First-principles data

## Tm3ScTe6 (thulium scandium telluride) [C2/m]
the free ion's multiplets results
300 K effective moment of the f-block ion in the free-ion limit: 7.6 Bohr magnetons

## PrPt4B (praseodymium platinum boride) [P6/mmm]
the free ion's multiplets results
300 K effective moment of the f-block ion in the free-ion limit: 3.6 Bohr magnetons

## Ho2MgSi2 [P4/mbm]
the free ion's multiplets results
300 K effective moment of the f-block ion in the free-ion limit: 10.5 Bohr magnetons

## Yb-Au-Hg compound YbAuHg [P-62m]
the free ion's multiplets results
300 K effective moment of the f-block ion in the free-ion limit: 0.00 Bohr magnetons

## Yb-Ni-Al compound YbNiAl [P-62m]
the free ion's multiplets results
300 K effective moment of the f-block ion in the free-ion limit: 4.5 Bohr magnetons

## CeP5 (cerium phosphide) [P21/m]
the free ion's multiplets results
300 K effective moment of the f-block ion in the free-ion limit: 2.6 Bohr magnetons

## SmTaO4 (samarium tantalum oxide) [P21/c]
the free ion's multiplets results
300 K effective moment of the f-block ion in the free-ion limit: 1.6 Bohr magnetons